Calculated properties

| crystal | space group | system | method | density of states within about 0.4 eV of the Fermi level [states/eV per atom] |
|---|---|---|---|---|
| In5CP2N2 | C2/m | - | vdW-DF-cx | 0.433 |
| TaPt2SSe5 | P3m1 | Sb substituting for S, 1 in 4 | sX-LDA | 0.267 |